DFT results

| Compound | Space group | Case | Functional | Result |
|---|---|---|---|---|
| Y2Pd6PS7 | R3 | far pair | OFR2 | near-Fermi-level density of states (DOS, window half-width ≈ 0.4 eV) 0.250 states/eV per atom |
| La2Co3NiSi4 (lanthanum cobalt nickel silicide) | P-4m2 | neutral vacant cobalt site (site 3 of 3), 30-atom cell | HSE03 | near-Fermi-level density of states (DOS, window half-width ≈ 0.4 eV) 0.427 states/eV per atom; spin polarisation in the vicinity of the Fermi level 8.34 %; net spin magnetization integrated over the cell 11.9 μB; largest atomic spin magnetic moment 1.637 μB |
| Ta2CrB6 (tantalum chromium boride) | P6/mmm | aluminum on the boron site (site 1 of 2), 1 in 24 | DFT (r2SCAN) | near-Fermi-level density of states (DOS, window half-width ≈ 0.4 eV) 0.248 states/eV per atom; spin polarisation in the vicinity of the Fermi level 1.53 %; net spin magnetization integrated over the cell 9.692 μB; largest atomic spin magnetic moment 2.514 μB |
| V-Mo compound V3Mo | Fm-3m | - | DFT-PBEsol | near-Fermi-level density of states (DOS, window half-width ≈ 0.4 eV) 1.362 states/eV per atom |
| Ni8AgCu3Sn4 | P4/mmm | Zn substituting for Sn (next to 4 Ag, 2 Cu and 8 Ni), 1 in 8 | r2SCAN+SOC | near-Fermi-level density of states (DOS, window half-width ≈ 0.4 eV) 0.485 states/eV per atom |
| orthorhombic dimolybdenum carbide | - | - | DFT-PBEsol | near-Fermi-level density of states (DOS, window half-width ≈ 0.4 eV) 0.563 states/eV per atom |
| Sc6PtBi2 | P31m | - | DFT (LDA) | near-Fermi-level density of states (DOS, window half-width ≈ 0.4 eV) 1.262 states/eV per atom |
| Sr-Ag-Ga-Sn compound SrAg2GaSn | Imm2 | - | hybrid DFT (HSE06) | near-Fermi-level density of states (DOS, window half-width ≈ 0.4 eV) 0.366 states/eV per atom |
| La2ZnGa3Al4 | P-4m2 | - | DFT (r2SCAN) | near-Fermi-level density of states (DOS, window half-width ≈ 0.4 eV) 0.371 states/eV per atom |
| Zr4GaSnN2 (zirconium gallium tin nitride) | P-6m2 | neutral zirconium-on-gallium antisite defect, 32-atom cell | HSE12s | near-Fermi-level density of states (DOS, window half-width ≈ 0.4 eV) 0.389 states/eV per atom |
| Ni6AgBi | P4/mmm | - | SOGGA | near-Fermi-level density of states (DOS, window half-width ≈ 0.4 eV) 1.352 states/eV per atom; spin polarisation in the vicinity of the Fermi level -22.26 %; largest atomic spin magnetic moment 0.213 μB |
| LaHfNbN3 (lanthanum hafnium niobium nitride) | P2_1/m | - | vdW-DF-C09 | near-Fermi-level density of states (DOS, window half-width ≈ 0.4 eV) 0.333 states/eV per atom |